Task: estimate the a learned potential, on a structure that the potential relaxed and DFT didn't result for CsSrOs4As4 (space group P4/mmm).
Answer: V_MLIP (MLIP-relaxed geometry, not DFT-relaxed) 21.73 Å3/atom, E_f (MLIP energy and geometry, not DFT-relaxed) -0.233 eV atom⁻¹ and machine-learned force field energy above the hull of competing phases (MLFF-optimised geometry, not optimised by DFT) 214 meV per atom

Task: estimate the a learned potential, on a structure that the potential relaxed and DFT didn't result for Zr2NbP (space group P42/n).
Answer: V_MLIP (MLIP-relaxed geometry, not DFT-relaxed) 18.20 Å3/atom, E_f (MLIP energy and geometry, not DFT-relaxed) -0.796 eV atom⁻¹ and machine-learned force field energy above the hull of competing phases (MLFF-optimised geometry, not optimised by DFT) 123 meV per atom

Q: What does a learned potential, on a structure that the potential relaxed and DFT didn't give for KZr12B16Bi7 (space group P3m1)?
A: The V_MLIP (MLIP-relaxed geometry, not DFT-relaxed) is 16.45 Å3/atom, the E_f (MLIP energy and geometry, not DFT-relaxed) is -0.796 eV atom⁻¹ and the machine-learned force field energy above the hull of competing phases (MLFF-optimised geometry, not optimised by DFT) is 67 meV per atom.

Task: estimate the a learned potential, on a structure that the potential relaxed and DFT didn't result for MgCoSi (space group Pnma).
Answer: V_MLIP (MLIP-relaxed geometry, not DFT-relaxed) 13.90 Å3/atom, E_f (MLIP energy and geometry, not DFT-relaxed) -0.361 eV atom⁻¹ and machine-learned force field energy above the hull of competing phases (MLFF-optimised geometry, not optimised by DFT) 11 meV per atom

Q: What does a learned potential, on a structure that the potential relaxed and DFT didn't give for Ba4NiCu4Ga (space group P21/m)?
A: The V_MLIP (MLIP-relaxed geometry, not DFT-relaxed) is 27.95 Å3/atom, the E_f (MLIP energy and geometry, not DFT-relaxed) is -0.073 eV atom⁻¹ and the machine-learned force field energy above the hull of competing phases (MLFF-optimised geometry, not optimised by DFT) is 68 meV per atom.

Task: estimate the a learned potential, on a structure that the potential relaxed and DFT didn't result for LiMgZnInS4 (space group P21/m).
Answer: V_MLIP (MLIP-relaxed geometry, not DFT-relaxed) 19.18 Å3/atom, E_f (MLIP energy and geometry, not DFT-relaxed) -1.187 eV atom⁻¹ and machine-learned force field energy above the hull of competing phases (MLFF-optimised geometry, not optimised by DFT) 77 meV per atom

Task: estimate the a learned potential, on a structure that the potential relaxed and DFT didn't result for Hf2B2O7 (space group P-1).
Answer: V_MLIP (MLIP-relaxed geometry, not DFT-relaxed) 9.00 Å3/atom, E_f (MLIP energy and geometry, not DFT-relaxed) -3.307 eV atom⁻¹ and machine-learned force field energy above the hull of competing phases (MLFF-optimised geometry, not optimised by DFT) 70 meV per atom

Q: What does a learned potential, on a structure that the potential relaxed and DFT didn't give for AgZnGeBO5 (space group I-4)?
A: The V_MLIP (MLIP-relaxed geometry, not DFT-relaxed) is 15.59 Å3/atom, the E_f (MLIP energy and geometry, not DFT-relaxed) is -1.749 eV atom⁻¹ and the machine-learned force field energy above the hull of competing phases (MLFF-optimised geometry, not optimised by DFT) is 129 meV per atom.